Task: estimate the HSE06 result for PtNb₂ (space group #129).
Answer: mean density of states in a window of roughly ±0.2 eV centred on E_F 0.631 states/eV per atom